Crystal; Symmetry; Case; Functional; net spin within the atom's Voronoi cell [electrons]
diamond cubic Si; Fd-3m; interstitial Fe, charge 0, spin 1, about Td symmetry, nucleus: Si with 4 Si at 2.36 Å, 6.09 Å from the atom with the most spin, mean of 24 alike; r²SCAN on HSE06 geometries; -0.002